Calculated properties

Ba23HgSb8(BO3)8 (Cm), (11-2) surface
functional: r2SCAN meta-GGA
surface energy: 0.60 J/m2

SrLaGaTiO6(01-15) slab (R3, No. 146)
functional: r2SCAN meta-GGA
surface energy: 1.21 J/m2

Ca3Zn2As2Se2(10-17) slab (R-3m, No. 166)
functional: r2SCAN+rVV10
surface energy: 0.59 J/m2

Sc7O3N4(11-23) slab (R3m, No. 160)
functional: r2SCAN meta-GGA
surface energy: 1.51 J/m2

Y2ThNi2 (C2/m), (20-1) surface, no spin
functional: r2SCAN meta-GGA
surface energy: 1.11 J/m2

Rb2MgO2(121) slab (Ibam, No. 72)
functional: r2SCAN+rVV10
surface energy: 0.57 J/m2

Ba3AgCu2S3F3 (Pmmn), (012) surface
functional: r2SCAN meta-GGA
surface energy: 0.43 J/m2

Ni2Pd3(001) slab (C2/c, No. 15)
functional: r2SCAN meta-GGA
surface energy: 1.55 J/m2

ZnIr2S4(201) slab (Pnma, No. 62)
functional: r2SCAN meta-GGA
remark: may be polar
surface energy: 0.94 J/m2

La2Ta2C3(10-1) slab (C2/m, No. 12)
functional: r2SCAN meta-GGA
surface energy: 1.40 J/m2

PdIn2I8(31-1) slab (C2/m, No. 12)
functional: r2SCAN+rVV10
remark: perhaps lowered by a distortion
surface energy: 0.12 J/m2

K2SbOF5(100) slab (P2_1/m, No. 11)
functional: r2SCAN meta-GGA
surface energy: 0.23 J/m2

YPt2Sn(11-20) slab (P6_3/mmc, No. 194)
functional: r2SCAN meta-GGA
surface energy: 1.34 J/m2

Hf2Os4AlSb(201) slab (P4/mmm, No. 123)
functional: r2SCAN meta-GGA
surface energy: 2.74 J/m2

Ruddlesden-Popper Sr2TiO4(001) slab (I4/mmm, No. 139)
functional: r2SCAN meta-GGA
surface energy: 0.76 J/m2

Mg4NbV4P15O48(100) slab (P1, No. 1)
functional: r2SCAN+U
surface energy: 0.92 J/m2

Ca3Al2Te2O12 (P1), (01-1) surface
functional: r2SCAN meta-GGA
surface energy: 1.32 J/m2

FeB-type ThSi(010) slab
functional: r2SCAN+rVV10
surface energy: 1.37 J/m2

Bi2Mg16Cd7Te23(010) slab (P1, No. 1)
functional: r2SCAN meta-GGA
surface energy: 0.30 J/m2

NaTiO(OH)3(11-20) slab (R-3, No. 148)
functional: r2SCAN meta-GGA
surface energy: 0.35 J/m2

Li20Sr10GeSi8O36(O2)2 (P1), (001) surface
functional: r2SCAN meta-GGA
surface energy: 0.91 J/m2

LaSeF(10-10) slab (P6_3/mmc, No. 194)
functional: r2SCAN meta-GGA
surface energy: 0.61 J/m2

MnRh2Ir2Ga3(100) slab (F-43m, No. 216)
functional: r2SCAN meta-GGA
surface energy: 2.19 J/m2

SrAcAlTiO6(211) slab (P4/nmm, No. 129)
functional: r2SCAN meta-GGA
surface energy: 1.43 J/m2